First-principles data

r²SCAN predicts that Pd at the coincidence interface of Cu(111) with Ta-terminated WC-type TaN(0001) (substituting on the most open Cu site, one solute atom per 0.66 nm², matched at 4:3 surface cells, rotated by 30°, TaN strained by -0.6% and -0.6%) (remark: not checked against measurements; an idealized interface, with no sites tried inside the TaN) has a solute binding energy relative to a substitutional site in bulk Cu, negative if bound of -0.18 eV.

optB88-vdW//r2SCAN+rVV10 gives the reaction [O]* + Ru(tmm)(CO)3 → [O]Ru(tmm)(CO)2* + CO (Ru(tmm)(CO)3 = tricarbonyl(trimethylenemethane)ruthenium) at a full inhibitor layer of acetic acid (bound by AcOH → C2H3O* + O* + ½ H2; 3.9 per nm²) on bare Mo(110) (1.54 nm² cell) (remark: not checked against measurements; the separated products may be too high) an E(separated products) − E(separated reactants) of 0.75 eV.

LDA predicts that Ga-doped tetragonal (P42/nmc) Hf<sub>0.5</sub>Zr<sub>0.5</sub>O<sub>2</sub> with Ga on 12.5% of cation sites and compensating vacancies on 3.12% of O sites (coherent with the (111) plane of the polar phase at +2% biaxial strain, in its own most stable orientation, one SQS supercell (Hf<sub>14</sub>Zr<sub>14</sub>Ga<sub>4</sub>O<sub>62</sub>)) (remark: the same calculation in r2SCAN+rVV10 missed its lab check; the tetragonal cell is distorted, and is tetragonal only on average) has a mean static dielectric constant at fixed strain of 30.7, a static relative permittivity perpendicular to the film plane, strain held fixed, 4-fold axis inclined about 55° to the normal of 28.7, a lowest principal static κ at fixed strain of 20.8, an intermediate principal static dielectric constant at constant strain of 31.2 and a largest principal static relative permittivity ε^S of 39.9.

PBEsol on HSE06 geometries predicts that a zirconium-on-silicon substitution next to an oxygen vacancy defect in α-quartz SiO<sub>2</sub> (charge +1, spin 1/2, about C1 symmetry, nucleus: O with 2 Si at 1.59 to 1.65 Å, 1.59 Å from the atom with the most spin) (remark: this charge is never the stable one) has an a<sub>iso</sub>(¹⁷O) of -57.8 MHz, a ¹⁷O dipolar hyperfine coupling T (A∥ = a<sub>iso</sub> + 2T) of -12.0 MHz, a quadrupolar coupling constant χ of oxygen-17 of -4.90 MHz and a spin density integrated over the atom's Voronoi cell of 0.079 electrons.

optB86b-vdW on r2SCAN geometries predicts that a zirconium-on-aluminum substitution in Al<sub>2</sub>Cu in I4/mcm (chemical potentials bounded by the elemental phases or spontaneous vacancy formation, competing compounds not considered) (remark: not checked against measurements) has an E<sub>sol</sub>(Zr), Cu-rich, μ_Zr = E<sub>bulk</sub>(Zr) of -0.85 eV and an E<sub>sol</sub>(Zr), Al-rich, μ_Zr = E<sub>bulk</sub>(Zr) of -0.61 eV.

LAK on r2SCAN geometries gives a Ga atom (bonded to 4 O; 2.63 Å from the defect) at an O vacancy holding two H (charge +2; as one H on metal and a hydroxyl; the missing O was bonded to 3 Ga; nearest metals Ga at 1.8 Å, Ga at 1.9 Å, Ga at 2.2 Å, Ga at 2.8 Å and Ga at 2.9 Å) in Ga<sub>2</sub>O<sub>3</sub> (amorphous) (remark: such values missed their lab check; a learned potential made the glass) a ⁷¹Ga NMR quadrupolar coupling parameter C_Q of 28.4 MHz.

HSE06 gives the fluorine-on-oxygen substitutional defect in amorphous indium-gallium-zinc oxide (In:Ga:Zn molar ratio of 5:1:3) (O site with d(O–Zn) = 1.99 Å and d(O–In) = 2.05, 2.09 Å in the defect-free cell, ε<sub>F</sub> at CBM, μ = ½E(F<sub>2</sub>) and ½E(O<sub>2</sub>)) (remark: a learned potential made the glass; not checked against measurements; one site in one model) a ΔE<sub>f</sub> (charge +1) of -1.66 eV.

r²SCAN gives an In atom (bonded to 4 O; 3.01 Å from the defect) at an O vacancy (charge +2; the missing O was bonded to 2 In and 1 Zn; nearest metals In at 2.2 Å, Ga at 2.4 Å, Zn at 2.7 Å, Ga at 3.0 Å and In at 3.0 Å) in InGaZnO<sub>4</sub> (amorphous) (remark: not checked against measurements; a learned potential made the glass; without the cell's charged background, about 0.2 eV higher per unit of positive charge; with the core hole its sign may differ) an initial-state In 1s core-level shift (CLS) from the mean In binding energy in the defect-free film of 0.55 eV and a defect-induced initial-state shift in the In 1s binding energy of the same atom of 0.46 eV.